* amorphous Ga-Zn-O with Ga:Zn = 2:1, O atom (of a hydroxyl; neighbours Ga at 1.88 Å (which has 5 O), Zn at 2.09 Å (5 O); H at 0.966 Å; 0.97 Å from the defect) at interstitial H (charge -1; as a hydroxyl; nearest metals Ga at 2.4 Å, Zn at 2.7 Å, Ga at 2.7 Å, Ga at 3.0 Å and Zn at 3.1 Å): LAK ΔSCF on r2SCAN geometries (remark: a learned potential made the glass; metals trap two of the electrons; without the cell's charged background, about 0.2 eV higher per unit of positive charge) XPS chemical shift ΔEb of the O 1s level relative to its mean in the defect-free film 0.81 eV
* polar orthorhombic (Pca21) HfO2 with Mg on 6.25% of the cation sites and compensating vacancies on 3.12% of the O sites, (001) film at -2% biaxial strain, one quasi-random Hf30Mg2O62 cell, single domain, axis 1 the long one and 3 along the polarization as counted from fluorite: r2SCAN meta-GGA (remark: not checked against measurements) stiffness coefficient C44 78 GPa, stiffness coefficient C55 87 GPa, stiffness coefficient C66 121 GPa
* chlorinated α-Al2O3(0001) with 5.1 terminal Cl and 5.1 bridging OH per nm², reaction O-H* + BCl3 → O-BCl2* + HCl (first ligand exchange), 1.37 nm² cell: HSE06-D3(BJ)//r2SCAN+rVV10 (remark: r2SCAN+rVV10 missed its lab check on barriers) forward barrier from the adsorbed state 1.83 eV, energy of the transition state with respect to the infinitely separated reactants 1.56 eV, effective barrier with desorption included (largest climb from any state to a later one along the reaction path) 1.83 eV
* a-InGaZnO4 cooled at a rate of 3 × 10¹² K/s, O atom (neighbours Zn at 2.03 Å (which has 4 O), In at 2.16 Å (5 O), In at 2.17 Å (6 O), In at 2.31 Å (5 O)), defect-free, quenched sample 7, 1 eV broadening, energy scale calibrated to ZnO's measured peak: LAK with a full core hole on r2SCAN geometries (remark: not checked against measurements; a learned potential made the glass) absorption cross-section at the only O K-edge peak 1.04 Mb
* aluminium nitride, selenium incorporated on the nitrogen sublattice, net spin 0 μB at charge +1 and 1 μB at charge 0: r2SCAN meta-GGA mass-weighted displacement ΔQ between charge states +1 and 0 2.04 amu^½ Å, ΔR_max between charge states +1 and 0 0.20 Å
* α-cristobalite SiO2 (101) with silanol number αOH = 4.9 nm⁻² (single silanols), surface O atom (bonded to Si, and to Ni of the adsorbate; level with the adsorbate-free surface's top heavy atom) beside the adsorbed product of the step O-H* + NiCp2 → O-Ni(C5H5)* + CpH, coverage 0.61 per nm²: r2SCAN on r2SCAN+rVV10 geometries (remark: the product may have lower forms) ground-state Bader charge of O -1.44 e, final-state partial charge on O from Bader analysis, including the charge of the core hole -0.84 e
* elementary step SiH3N(CH3)2* ⟶ N(CH3)2* + SiH3* on NiSi2(111) (Si termination) precovered with 5.2 CH2CHCH2/nm², 1.15 nm² cell: harmonic transition-state theory on rev-vdW-DF2 (remark: this method missed its lab check on clean surfaces' barriers; the surface itself rearranges; the layer has a lower arrangement that the search missed; the barrier may be too high, as the path starts above the reactants' lowest state; the search may have missed a lower arrangement of the layer; the path may rise further; only an estimate, as no saddle converged; may be too fast, as any rise to the separated fragments isn't counted) log10 k_fwd (s⁻¹) at 200 °C -16.3, log10 k_fwd (s⁻¹) at 300 °C -11.7, log10 k_fwd (s⁻¹) at 400 °C -8.4
* gallium mononitride, fluorine interstitial adjacent to a hydrogen interstitial, net spin 0 μB at charge +2 and 1 μB at charge +1: HISS (remark: the same atoms are lower as another defect; a lower electronic state was found; it has rearranged away from the named sites; one vibration describes it poorly; from an extrapolated curve; such values missed their lab check) S (q = +1, from the q = +2 geometry) 140